{"compound": "monoclinic HfO2", "space_group": "P21/c", "system": "In–Mg complex (In_Hf–Mg_Hf)", "method": "HSE06", "metastable ε(-2/-1) − E_v [eV]": 2.17, "metastable E_c − ε(-2/-1) [eV]": 3.52, "metastable ε(-3/-2) − E_v [eV]": 1.32, "metastable E_c − ε(-3/-2) [eV]": 4.36}
{"compound": "monoclinic NaSbS2", "space_group": "C2/c", "system": "native Na interstitial (Na_i), optimal growth conditions for forming the defect", "method": "r²SCAN with HSE06 band edges", "remark": "further charges may be stable", "formation energy with the Fermi level at midgap [eV]": 1.24}
{"compound": "Mg4P6ON12", "space_group": "I-43m", "system": "(211) surface, ending in half a plane of N over 2 P, from the bulk band edges", "method": "r²SCAN", "conduction band minimum below the vacuum level [eV]": 2.80}
{"compound": "Ag4HgGe2S7", "space_group": "Cc", "system": "N on S's site, site 4a at 0.24 0.17 0.86", "method": "r²SCAN with HSE06 band edges", "ε(-1/0) − E_v [eV]": 0.09, "E_c − ε(-1/0) [eV]": 1.53}
{"compound": "InSb2S4F", "space_group": "C2/m", "system": "(10-1) surface, ending in S over SbF, from the bulk band edges", "method": "r²SCAN+rVV10", "conduction band minimum below the vacuum level [eV]": 4.34}
{"compound": "NbSi", "space_group": "Cmcm", "system": "(001) face, NbSi termination above NbSi", "method": "r²SCAN", "average surface stress (f_xx + f_yy)/2 (positive in tension) [N/m]": 1.9}
{"compound": "CaCuN", "space_group": "P42/mmc", "system": "Ho substituting for Ca (Ho_Ca)", "method": "HSE06", "remark": "further charges may be stable; 4f levels left out", "ε(0/+1) − E_v [eV]": 1.37, "E_c − ε(0/+1) [eV]": 0.01}
{"compound": "Ca2SiS4", "space_group": "Pnma", "method": "r²SCAN", "V/N [Å3/atom]": 24.7}
{"compound": "Li2Sr3", "space_group": "P42/mnm", "system": "(001) surface, ending in half a plane of Sr over Li", "method": "r²SCAN", "shift of the outer Sr atoms toward the vacuum, relative to the slab midplane [Å]": -0.10}
{"compound": "chalcopyrite BeSiAs2", "space_group": "I-42d", "method": "r²SCAN", "V/N [Å3/atom]": 18.9}
{"compound": "tetragonal rutile SnO2", "system": "Al–N complex (Al_Sn–N_O)", "method": "PBE0", "pair binding energy (positive = bound) for Al_Sn^{-1} + N_O^{0} → (Al_Sn-N_O)^{-1} [eV]": 0.07}
{"compound": "NbNi4P16", "space_group": "C2/c", "system": "(110) face, NiP2 termination above 2 P", "method": "r²SCAN", "work function φ [eV]": 5.13}
{"compound": "Cu2CdSiSe3.583S0.417", "space_group": "Pmn21", "system": "random-alloy phase", "method": "r²SCAN", "ΔH_mix [meV per atom]": 2.5, "enthalpic interaction parameter [eV per shared site]": 0.053, "density ρ [g/cm^3]": 5.31, "excess volume over the linear Vegard interpolation between end members [%]": 0.0}
{"compound": "KAsF6", "space_group": "R-3m", "system": "(10-11) face, a half layer of K termination above 2 F", "method": "r²SCAN", "average surface stress (f_xx + f_yy)/2 (positive in tension) [N/m]": -0.3}
{"compound": "fcc Rh", "system": "As at infinite dilution", "method": "r²SCAN", "remark": "it replaces Rh", "solution energy E_sol (elemental solute reference) [eV]": -0.27, "dissolution enthalpy under solute-saturated conditions [eV]": 1.30, "misfit volume ΔV [Å³ per solute atom]": 0.9, "maximum binding energy between the solute and a neighbouring vacancy [eV]": 0.29}
{"compound": "La2MoO6", "space_group": "P21/c", "system": "La migration by the interstitial mechanism, charge: 3, path: the easiest that leads in all three directions", "method": "r²SCAN on a learned potential's paths", "3D migration barrier [eV]": 1.62}
{"compound": "BaGaF5", "space_group": "P212121", "system": "native F interstitial (F_i)", "method": "r²SCAN with HSE06 band edges", "unpaired electron count at charge +1": 0.00, "unpaired electron count at charge 0": 1, "unpaired electron count at charge -1": 0.00}
{"compound": "Hf3ZrS8", "space_group": "R-3m", "system": "Cl substituting for S (Cl_S), Wyckoff position 6c at (0, 0, 0.25), growth conditions giving the defect its lowest formation energy", "method": "r²SCAN+rVV10 with HSE06 band edges", "defect formation energy at the valence band maximum (q = +1) [eV]": -1.23, "defect formation energy at the valence band maximum (q = 0) [eV]": 0.45}
{"compound": "V6PtGa", "space_group": "Pm-3", "system": "(110) face, 2 V termination above 2 V and PtGa", "method": "r²SCAN", "work function φ [eV]": 4.12}
{"compound": "SrCuAs", "space_group": "P63/mmc", "system": "V on Cu's site", "method": "r²SCAN with HSE06 band edges", "remark": "further charges may be stable", "unpaired electron count at charge 0": 4}
{"compound": "ZnInGaO4", "space_group": "R3m", "system": "Co substituting for Zn (Co_Zn), optimal growth conditions for forming the defect", "method": "r²SCAN with HSE06 band edges", "formation energy with the Fermi level at midgap [eV]": -0.33}
{"compound": "CaGa2S4", "space_group": "Fddd", "system": "Li substituting for Ca (Li_Ca), Wyckoff 8b, (x, y, z) = (0.12, 0.12, 0.62)", "method": "r²SCAN with HSE06 band edges", "remark": "further charges may be stable", "unpaired electron count at charge 0": 1, "unpaired electron count at charge -1": 0.00}
{"compound": "LiMnPO4", "space_group": "Cmcm", "system": "(001) face, a half layer of Mn termination above O", "method": "r²SCAN+U", "shift of the outer Mn atoms toward the vacuum, relative to the slab midplane [Å]": -0.27}
{"compound": "BeCdSn2As4", "space_group": "I-4", "system": "Al on Sn's site, site 2d at 0 0.5 0.75, in the growth that favours it most", "method": "r²SCAN+rVV10 with HSE06 band edges", "formation energy with the Fermi level at midgap [eV]": 0.14}
{"compound": "Ni2V2O7", "space_group": "P21/c", "system": "(010) face, O (out of Ni2O5) termination above V, O, Ni2O4 (out of Ni2O5) and O", "method": "r²SCAN+U", "magnetization integrated within the sphere around each topmost Ni atom [μB]": 1.66}
{"compound": "HfZrO4", "space_group": "Pc", "system": "Sc on Hf's site next to Y on Zr's site, an ordered alloy", "method": "HSE06", "remark": "the host may rearrange around Sc_Hf–Y_Zr(+2); the host may rearrange around Sc_Hf(+1); the host may rearrange around Y_Zr(+1)", "pair binding energy (positive = bound) for Sc_Hf^{+1} + Y_Zr^{+1} → (Sc_Hf-Y_Zr)^{+2} [eV]": 0.91}
{"compound": "stannite Cu2MnSnSe4", "space_group": "I-42m", "system": "neutral Cu vacancy, Cu-rich", "method": "r²SCAN", "unrelaxed defect formation energy [eV]": 0.52}
{"compound": "LiNbO3-type MgTiO3", "space_group": "R3c", "system": "N on O's site", "method": "r²SCAN with HSE06 band edges", "emission FWHM at room temperature for electron capture in charge state 0 [eV]": 0.67}
{"compound": "YRuO4", "space_group": "P21/c", "system": "(001) face, RuO termination above O", "method": "r²SCAN", "surface formation energy [J m⁻²]": 1.40}
{"compound": "TbCo2B2", "space_group": "I4/mmm", "system": "(001) face, a half layer of Tb termination above B", "method": "r²SCAN", "average surface stress (f_xx + f_yy)/2 (positive in tension) [N/m]": 1.1}
{"compound": "alpha-TiNBr", "space_group": "Pmmn", "system": "Se substituting for Br (Se_Br), equilibrated with the crystal's decomposition phases", "method": "r²SCAN+rVV10 with HSE06 band edges", "formation energy with the Fermi level at midgap [eV]": 1.22}
{"compound": "Nb2SnC MAX phase", "system": "(10-10) face, Sn (out of Nb2Sn) termination above 2 Nb (out of Nb2Sn) and 2 C", "method": "r²SCAN", "work function φ [eV]": 3.72}